Calculations on In₂TeS₅ (P1, no. 1) with SevenNet-l3i5+D3(BJ) (machine-learned potential) yield a volume per atom of 27.3 Å^3/atom.
With DFT (PBEsol), we obtain for TaMnRh₆ (P4/mmm, no. 123) a volume per atom of 13.8 Å^3/atom.
Calculations on CoRh₃As₄S₄ (R3, no. 146) with hybrid DFT (HSE06) yield a volume per atom of 15.5 Å^3/atom.
Calculations on ZrI₂Cl (Amm2, no. 38) with r²SCAN+D3(BJ) yield a volume per atom of 36.0 Å^3/atom.
With DFT (r2SCAN), we obtain for SrPd2Al (Pmmn) a volume per atom of 22.2 Å^3/atom.
Calculations on Hf₃UN₄ (Pm3̄m, no. 221) with hybrid DFT (HSE06) yield a volume per atom of 12.1 Å^3/atom.
Calculations on AgCuGeSe3 (Cc) with PET-MAD-S 1.6 (machine-learned potential) yield a volume per atom of 23.6 Å^3/atom.
With DFT (PBEsol), we obtain for Tb₂Mo₃Si₄ (P2₁/c, no. 14) a volume per atom of 16.3 Å^3/atom.
With DFT (PBEsol), we obtain for Ti₃MoSi₄ (Cmc2₁, no. 36) a volume per atom of 14.3 Å^3/atom.
Calculations on LaPdGeN (P4/nmm, no. 129) with PET-MAD-S 1.6 (machine-learned potential) yield a volume per atom of 17.4 Å^3/atom.
With DFT (PBEsol), we obtain for Ti₄AuGa₃ (P4/mmm, no. 123) a volume per atom of 15.4 Å^3/atom.
With MACE-MPA-0 (machine-learned potential), we obtain for TiNb₃Co₈Al₄ (Pm3̄m, no. 221) a volume per atom of 12.8 Å^3/atom.